DFT results

Task: estimate the PET-MAD-S 1.6 (machine-learned potential) result for a neutral V_Ge center (site 4 of 5) in rhombohedral Sn₃Ge₅ (R3m) (germanium-rich, 32 atoms/cell).
Answer: formation energy 2.16 eV

Q: What does PW91 give for monoclinic Ge₂Sn₃SiN₈ (Cm) (remark: doubtful: it includes the strain energy of another functional's geometry)?
A: The formation energy is -0.01 eV/atom.

Q: What does r2SCAN give for the (11-20) face of trigonal In₃NPSb (P3m1) (d_slab = 6.1 Å) (remark: doubtful: it includes the strain energy of another functional's geometry)?
A: The surface energy is 0.41 J/m2.

Q: What does HSE06 give for a neutral S-on-Se antisite (site 4 of 7) in a sheet of Sn4SSe7 (36-atom cell) (remark: doubtful)?
A: The electron affinity is 5.17 eV.

Q: What does LDA give for a B_Ge center (site 2 of 2) in trigonal ScGe₂SbTe₅ (P3m1) (substitution level 1/8) (remark: doubtful: the moment doesn't fit the electron count, so bands are partly filled on this k-mesh)?
A: The net spin moment of the cell is 0.778 μB and the largest spin moment on one atom is 0.349 μB.

Q: What does rSCAN give for a two-dimensional (2D) nanosheet of tetragonal SiS₂ (silicon disulfide) (P4₂/nmc) (2-layer slab) (remark: doubtful)?
A: The hole mass (harmonic mean over directions) is 0.627 m_e.

Task: estimate the PET-OMat-S (machine-learned potential) result for GaAlAsSb (Cm) (remark: without LO-TO splitting).
Answer: highest zone-center phonon frequency 332 cm-1

Task: estimate the PBE result for WC-type niobium nitride (P-6m2).
Answer: formation energy -1.17 eV/atom
When NbN (phase not stated) is measured, the formation enthalpy is -59 kcal/mol (298 K).

Q: What does PBEsol give for a neutral Alᵢ center in triclinic Al₄ZnMnTe₈ (P1) (calculated in a cell of 28 atoms)?
A: The largest shift of a host atom is 0.371 Å.

Q: What does PET-MAD-S 1.6 (machine-learned potential) give for the (100) face of orthorhombic InCl (indium(I) chloride) (Cmcm) (d_slab = 4.3 Å)?
A: The surface energy is 0.13 J/m2.

Q: What does r2SCAN give for a Sn_Zr center in hexagonal WZrN₂ (P-6m2) (25% Sn-doped)?
A: The density of states within about 0.4 eV of the Fermi level is 0.381 states/eV per atom.

Q: What does LDA give for a C_As center (site 1 of 3) in monoclinic Ga₂PAs (Pm) (substitution level 1/6)?
A: The lattice constant a is 6.604 Å, the lattice constant b is 3.820 Å, the lattice constant c is 9.412 Å, the mean distance from the doped site to its 4 nearest neighbours is 2.020 Å and the change in volume per atom is -4.965 %.

Q: What does r2SCAN give for monoclinic V₃TiO₈ (Cm)?
A: The net magnetic moment is 0.25 μB/atom.

Q: What does PBE+D3(BJ) give for a sheet of Ta2PdS6 (C2/m) (1 layer)?
A: The work function is 5.46 eV.

Q: What does PBE give for trigonal Ga₃InP₄ (P3m1)?
A: The calculated smallest direct gap is 0.802 eV.

Task: estimate the r2SCAN result for V substituting for Mo in ReMoO6 (P4mm) (1 in 4) (remark: doubtful).
Answer: substitution energy -0.59 eV

Q: What does r2SCAN give for the (100) surface of Ti5NbN6 (C2/m) (9.0 Å film)?
A: The density of states within about 0.2 eV of the Fermi level is 0.428 states/eV per atom.

Q: What does LDA give for a two-dimensional (2D) nanosheet of rhombohedral ZnSnTe₂ (R3m) (2-layer slab) (remark: doubtful)?
A: The ionization energy is 4.43 eV.

Task: estimate the LDA result for the (101) face of tetragonal InTe (indium monotelluride) (I4/mcm) (d_slab = 5.4 Å).
Answer: ionization energy 4.83 eV

Q: What does r2SCAN give for the (11-20) face of phase III potassium nitrate (d_slab = 11.0 Å)?
A: The mean distance to the nearest neighbour is 1.559 Å, the distance between the film's outermost nuclei is 9.760 Å and the shortest distance between two atoms is 1.257 Å.

Q: What does PBEsol give for cubic ScNaRbCsF₆ (F-43m)?
A: The calculated widest gap near the Fermi level is 7.092 eV and the calculated gap between filled and empty levels is 7.092 eV.

Task: estimate the r2SCAN result for a neutral Cu_Ge center in stannite copper cadmium germanium selenide (I-42m) (calculated in a cell of 32 atoms).
Answer: calculated gap between filled and empty levels 0.000 eV

Task: estimate the PBEsol result for a neutral V_Ge center (site 2 of 2) in germanium-III (calculated in a cell of 24 atoms).
Answer: calculated gap between filled and empty levels 0.000 eV

Q: What does PBEsol give for trigonal ZnHgS₂ (P3m1)?
A: The lattice constant a is 3.953 Å and the lattice constant c is 13.14 Å.

Task: estimate the PBEsol result for rhombohedral ReMo (R-3m).
Answer: calculated band gap 0.00 eV
Experiment gives ReMo (phase not stated) a band gap of 0 eV (a metal, no gap).

Task: estimate the r2SCAN result for Au substituting for Pt in PtO (P42/mmc) (1 in 16).
Answer: lattice constant a 3.138 Å, lattice constant c 5.322 Å and change in volume per atom 1.094 %

Task: estimate the LDA result for a two-dimensional (2D) nanosheet of orthorhombic Sb₂Se₃ (antimony selenide) (Pnma) (2-layer slab).
Answer: calculated band gap 0.71 eV
Experiment gives bulk Sb2Se3 (Pnma) a band gap of 1.15 eV.

Q: What does HSE06 give for trigonal Al₄TeSSe₂ (P3m1)?
A: The calculated band gap is 1.19 eV.

Q: What does PBE give for a neutral V_Al center (site 5 of 5) in trigonal Al₁₀MoW (P312) (36-site supercell, all Δμ = 0 relative to the elemental phases) (remark: doubtful: it includes the strain energy of another functional's geometry)?
A: The formation energy is 2.05 eV.

Task: estimate the HSEsol result for the (11-20) surface of CuPt-ordered InGaAs2 (R3m) (8.4 Å film).
Answer: calculated smallest direct gap 1.511 eV
When Ga0.5In0.5As (alloy, F-43m) is measured, the band gap is 0.72 eV (polycrystal, 300 K, direct, n = 5e16 to 2.5e18 cm-3, photoconductivity).

Task: estimate the PBEsol result for a two-dimensional (2D) nanosheet of Pt₂Zr₂SeS₇.
Answer: calculated band gap 0.93 eV

Task: estimate the MACE-MPA-0 (machine-learned potential) result for a neutral V_Mn center in cubic ZnMn (Pm-3m) (zinc-rich, 32 atoms/cell).
Answer: formation energy 0.59 eV